Computed values

Li2AgPaSe4 [P2/m] was studied in r2SCAN, where its volume equals 22.4 Å³/atom.
Within r2SCAN, MoZnBa2N4 [Pmmn, #59] is found to have a volume of 17.4 Å³/atom.
Within r2SCAN+rVV10, La6GeAs2S3 [C2/m, #12] is found to have a volume of 27.6 Å³/atom.
Within r2SCAN, IrCoMg4La2 [Amm2, #38] is found to have a volume of 23.1 Å³/atom.